{"compound": "Pd6CuAu2Zn3 intermetallic", "space_group": "Cmmm", "system": "P = 10 GPa", "method": "r²SCAN", "electronic density of states near the Fermi level (within about 0.4 eV) [states/eV per atom]": 0.246}
{"compound": "YCoAl5 intermetallic", "space_group": "P4/mmm", "method": "r²SCAN", "volume per atom [Å3/atom]": 17.1}
{"compound": "TiCoSi (titanium cobalt silicide)", "space_group": "P-62m", "system": "ε_[11-20] = +1.2%, uniaxial", "method": "PET-MAD-S 1.6 (machine-learned potential)", "volume per atom [Å3/atom]": 12.8}
{"compound": "Hf2VRh9 intermetallic", "space_group": "P-3m1", "method": "PBEsol", "calculated electronic band gap [eV]": 0.00}
{"compound": "TaTi2Fe3Co3Si3", "space_group": "Imm2", "method": "rVV10", "net magnetic moment μ [Bohr magnetons per atom]": 0.33}
{"compound": "Ti3WPd2 intermetallic", "space_group": "Cmmm", "system": "P = 3 GPa", "method": "PET-MAD-S 1.6 (machine-learned potential)", "min. optical phonon freq. at Γ (imag. as negative) [cm^-1]": 104.6}
{"compound": "NaNO2", "space_group": "Amm2", "method": "PBEsol", "formation enthalpy [eV per atom]": -0.88, "measured": "NaNO2 (rhombic, Imm2): formation enthalpy = -359 kJ/mol (298 K)"}
{"compound": "YRuIr", "space_group": "Imma", "system": "+3% biaxial strain in the (001) plane, other dimensions held", "method": "HSE06", "electronic density of states near the Fermi level (within about 0.2 eV) [states/eV per atom]": 0.701, "E_strained − E_unstrained [meV/atom]": 39.26, "average in-plane stress (tensile positive) [GPa]": 11.14}
{"compound": "Cu3SbS4", "space_group": "P-43m", "method": "HSE06", "remark": "doubtful", "calculated electronic band gap [eV]": 0.38, "measured": "Cu3SbS4 (famatinite, I-42m): band gap = 0.74 eV (298 K)"}
{"compound": "RuCuAl intermetallic", "space_group": "Cmcm", "method": "HSE06", "remark": "without LO-TO splitting", "maximum zone-center phonon frequency (no LO-TO splitting) [cm^-1]": 391}
{"compound": "MnNi5P", "space_group": "P4/mmm", "method": "PBEsol+DMFT", "calculated electronic band gap [eV]": 0.00}
{"compound": "Y2InAlN4", "space_group": "P3m1", "method": "r²SCAN", "crystal density [g/cm3]": 4.992, "mean nearest-neighbor separation [Å]": 2.088, "a [Å]": 3.607, "lattice constant c [Å]": 11.09, "avg. NN distance at the Y site (4 neighbors) [Å]": 2.221}
{"compound": "PtZnF4 (platinum zinc fluoride)", "space_group": "I-4", "system": "at the lattice parameters of PdZnF4", "method": "PET-OMat-S (machine-learned potential)", "min. optical phonon freq. at Γ (imag. as negative) [cm^-1]": 94.38}
{"compound": "SrMgAl4 intermetallic", "space_group": "P6/mmm", "system": "ε_[11-20] = -2%, uniaxial", "method": "HISS", "volume per atom [Å3/atom]": 22.2}
{"compound": "sphalerite-type CdSe", "system": "uniaxial strain ∥ [110]: +3%, transverse dimensions constant", "method": "LDA", "remark": "without LO-TO splitting", "maximum zone-center phonon frequency (no LO-TO splitting) [cm^-1]": 170, "measured": "unstrained CdSe (zincblende, F-43m): zone-centre TO phonon = 169 cm⁻¹ (300 K)"}
{"compound": "Ga2AlN2P", "space_group": "Imm2", "method": "r²SCAN", "conduction-band effective mass [m0]": 0.18}
{"compound": "RhIn2", "space_group": "Fm-3m", "method": "HSE06", "remark": "doubtful: it includes the strain energy of another functional's geometry", "E − E(I4/mcm) [meV/atom]": 53.96}
{"compound": "NiAl2 intermetallic", "space_group": "I4/mcm", "method": "PBEsol", "electronic density of states near the Fermi level (within about 0.2 eV) [states/eV per atom]": 0.399, "direction-averaged Drude plasma frequency [eV]": 7.020, "ωp (basal plane) [eV]": 7.678, "unscreened plasma frequency along c [eV]": 5.471, "direction-averaged resistivity scaling figure of merit (ρ0λ) [10⁻¹⁶ Ω m²]": 8.459, "product of resistivity and electron mean free path in the ab plane [10⁻¹⁶ Ω m²]": 7.209}
{"compound": "BeAg2TiSe4 (beryllium silver titanium selenide)", "space_group": "I-42m", "method": "PBEsol", "min. optical phonon freq. at Γ (imag. as negative) [cm^-1]": 40.10}
{"compound": "Mo3W intermetallic", "space_group": "Fm-3m", "method": "r²SCAN", "volume per atom [Å3/atom]": 15.7}
{"compound": "CsLiSO4", "space_group": "F-43m", "method": "SevenNet-l3i5 (machine-learned potential)", "polycrystalline shear modulus in the Voigt-Reuss-Hill approximation [GPa]": 18.37, "Young's modulus (Voigt–Reuss–Hill average) [GPa]": 47.05, "c11 [GPa]": 54.22, "c12 [GPa]": 26.43, "c44 [GPa]": 22.16, "Poisson's ratio (Voigt–Reuss–Hill average)": 0.280}
{"compound": "Ge3Si", "space_group": "P-4m2", "method": "r²SCAN", "volume per atom [Å3/atom]": 22.0}
{"compound": "Sc8Si3C3", "space_group": "C2", "method": "r²SCAN", "volume per atom [Å3/atom]": 17.3}
{"compound": "Cd4Te3Se", "space_group": "P-43m", "method": "LDA", "volume per atom [Å3/atom]": 31.1}